Simulation summary

| crystal | space group | case | theory | result |
|---|---|---|---|---|
| Ru4O5 | Cmcm, No. 63 | - | PET-OMat-S (machine-learned potential) | mean atomic volume 11 Å3/atom |
| L10 NiFe | - | +2.25% axial strain in the [110] direction | r²SCAN | lowest zone-centre optic mode frequency (negative when imaginary) 203.9 cm-1 |